DFT-LDA run on ordered Ga₀.₇₅Al₀.₂₅Sb in Amm2, +2% uniaxial deformation along [010] finished: volume per atom = 28.3 Å^3/atom
DFT (PBE) run on InGaS₃ in C2/m, ε_biax = -2% in the (100) plane (remark: doubtful) finished: direction-averaged hole mass mh (harmonic mean) = 1.046 m_0
r2SCAN+D3(BJ) run on NdLaTe6, sheet finished: magnetic moment = 0.38 μB per atom
PET-MAD-S 1.6 (machine-learned potential) run on AuCuSn2 in P-3m1, -1.6% biaxial strain in the (10-10) plane finished: E(ε) − E(0) = 3.776 meV per atom, average in-plane normal stress (+ tensile, − compressive) = -1.854 GPa
rev-vdW-DF2 run on SbB₂N₃ in Fmm2 finished: density = 4.542 g/cm3, average distance from each atom to its closest neighbor = 1.561 Å, cell parameter a = 6.134 Å, b = 8.758 Å, cell parameter along the c axis = 5.046 Å, ⟨d⟩ from the Sb site to its 3 NNs = 2.176 Å
DFT (PBE) run on TiCSi₂O₈ in C2 finished: theoretical Eg (direct) = 4.026 eV
MACE-MPA-0 (machine-learned potential) run on NaGaO2 in Pna21 finished: formation energy per atom = -2.01 eV per atom
r2SCAN meta-GGA run on siderite (iron(II) carbonate) finished: D(E) averaged from about 0.2 eV below to about 0.2 eV above EF = 0.851 states/eV per atom, spin polarization near the Fermi level = -100 %, largest on-site spin moment = 3.686 μB; vs measured: ordered moment 5 μB (calcite type, for Fe, neutron diffraction)
WC run on ZnAl in R3̄m, ε_biax = +3% in the (0001) plane finished: theoretical energy band gap = 0.00 eV
DFT (PBE) run on Mg₃Cd₃S₅Se in P3m1, +2.25% [11̄00]/[112̄0] shear strain finished: E(ε) − E(0) = 0.688 meV per atom, stress in shear = 0.387 GPa
PW91 run on δ-niobium(III) nitride finished: formation energy per atom = -1.02 eV per atom; vs measured: NbN (phase not stated): formation enthalpy -56.2 kcal/mol (298 K)
DFT (PBEsol) run on ordered Hg₀.₅Zn₀.₅Se in P3m1, ε_biax = +0.8% in the (101̄0) plane finished: E(ε) − E(0) = 0.796 meV per atom, average in-plane normal stress (+ tensile, − compressive) = 0.673 GPa
DFT-LDA run on InBPSb in P3m1 finished: D(E) averaged from about 0.4 eV below to about 0.4 eV above EF = 0.340 states/eV per atom
modified Tersoff (force field) run on hexagonal diamond Si in P63/mmc, +1% uniaxial strain along [1-100], other dimensions held finished: frequency of the lowest Γ-point optical mode (negative values denote imaginary frequencies) = 189.0 cm⁻¹
MACE-MPA-0 (machine-learned potential) run on Cd₂MnO₄ in Fmmm, external pressure of 7.5 GPa finished: volume per atom = 11.5 Å^3/atom
MACE-MPA-0 (machine-learned potential) run on Zr₄WC₅ in R3̄m, +3% uniaxial deformation along [0001] finished: volume per atom = 12.7 Å^3/atom